G0W0+BSE gives ZrSn2O6 (P-31m) a 589 nm refractive index with excitonic contributions included of 2.160. DFT (r2SCAN) gives BaSrAsI (R3m) (-0.8% (11-20) biaxial strain) (remark: without LO-TO splitting) an ω_max(Γ) of 149 cm^-1. DFT-PBEsol predicts that HfIrPtAu (Pmmm) has a near-Fermi-level density of states (DOS, window half-width ≈ 0.2 eV) of 0.110 states/eV per atom, a Voigt–Reuss–Hill shear modulus of 114.1 GPa, a modulus of elasticity (Hill average) of 296.5 GPa, a polycrystalline Poisson's ratio ν (Hill average) of 0.300, an isotropic aggregate VP of 4.495 km/s and a polycrystalline shear wave velocity of 2.404 km/s. DFT (r2SCAN) predicts that ZnAg3 (Pmmm) (lattice fixed to that of MgAg3) has a λep of 0.417 and an electron mean free path at 300 K of 15.07 nm. DFT-PBEsol gives Si6C3Sn2Ge (Fmm2) a highest Gamma-point phonon wavenumber of the calculated cell of 695.9 cm^-1 and an alloy formation enthalpy from the Fmm2 parent compounds Si2CSn and Si2CGe of -0.058 meV atom⁻¹. DFT-PBEsol predicts that CaCd5P4 (P-3m1) has a mean atomic volume of 21.3 Å3/atom. EV93 gives In5N2PAs2 (R3m) (+1.6% (0001) biaxial strain) a calculated band gap of 0.00 eV. SevenNet-0 (machine-learned potential) predicts that Ga3In2P4Sb (Cm) has a wavenumber of the lowest-lying optical phonon at the Brillouin zone centre (negative if imaginary) of 48.09 cm^-1. PET-OMat-S (machine-learned potential) predicts that Mg2C (Fm-3m) has a formation enthalpy of 0.22 eV per atom. DFT (r2SCAN) predicts that LaYMo2N6 (Pm) (-2.4% strain applied along the [001] axis) has a unit cell dimension a of 5.683 Å, a lattice parameter b of 3.806 Å, a lattice parameter c of 7.758 Å, a mass density of 5.242 g/cc, a mean NN distance of 1.953 Å and a shortest Y–neighbor distance in the first coordination shell of 2.303 Å. DFT (r2SCAN) gives MgLu2HfO6 (R-3) (remark: doubtful) a harmonic average of the effective mass of holes over crystal directions of 3.543 m0. DFT-PBEsol predicts that CsRbK2MgAs2 (R3m) has a mean atomic volume of 41.5 Å3/atom. AM05 gives Ag4InBi3Sb4 (Pm) a near-Fermi-level density of states (DOS, window half-width ≈ 0.4 eV) of 0.416 states/eV per atom. DFT (r2SCAN) predicts that PbZn2SeTe2 (Cm) has a static dielectric constant of 12.0. hybrid DFT (HSE06) predicts that Ba3Al2WO9 (P-3m1) has a calculated band gap of 3.91 eV. MS1 gives Y2Zn4AlGa3 (C222) a mean atomic volume of 17.9 Å3/atom. LDA+SOC predicts that Fr2NaTlF6 (Fm-3m) has a formation enthalpy of -2.60 eV per atom. optB86b-vdW gives AgNi2VS4 (P-42m) a near-Fermi-level density of states (DOS, window half-width ≈ 0.2 eV) of 0.794 states/eV per atom, a DOS spin polarization near EF of -52.49 % and a maximum atom-resolved spin moment of 0.536 μ_B. DFT-PBEsol gives GaAl4N5 (Imm2) (remark: without LO-TO splitting) an ω_max(Γ) of 776 cm^-1. optPBE-vdW gives CaLaZnCu (P3m1) a mean atomic volume of 26.8 Å3/atom. DFT (r2SCAN) gives Pb4SnS4Se (R-3m) (+2% biaxial (0001) strain at constant perpendicular cell length) (remark: without LO-TO splitting) an ω_max(Γ) of 220 cm^-1. WC predicts that Cd2Zn3Se3Te2 (R3m) (+1% biaxial (11-20) strain at constant perpendicular cell length) has a calculated band gap of 0.00 eV. PET-OMAD-S (machine-learned potential) gives PdInSn (F-43m) a wavenumber of the lowest-lying optical phonon at the Brillouin zone centre (negative if imaginary) of 129.8 cm^-1. DFT (LDA) gives SrCl2 (P42/mnm) a calculated Eg^dir of 4.847 eV. Experimentally, SrCl2 (Fm-3m) has a band gap of 7.5 eV.